| crystal | space group | system | theory | result |
|---|---|---|---|---|
| monoclinic Mg2Hg2BeZn3S8 | Pm | - | PET-OMAD-S (machine-learned potential) | shear modulus (Hill average) 23.65 GPa; Young's modulus (Hill average) 63.32 GPa; Poisson's ratio (Hill average) 0.338; longitudinal speed of sound in a polycrystal 4.607 km/s; transverse speed of sound in a polycrystal 2.277 km/s; elastic Debye temperature 277.0 K |
| rhombohedral CuNiO2 | R-3m | - | hybrid DFT (HSE06) | largest spin moment on one atom 1.321 μB |
| Cu2SiSe4 | I-42m | +2.4% biaxial strain in the (110) plane | BEEF-vdW | density of states within about 0.2 eV of the Fermi level 0.827 states/eV per atom |
| hexagonal PdCo3 | P6_3/mmc | parallel spin configuration | DFT-LDA | net magnetic moment 1.4 μB per atom |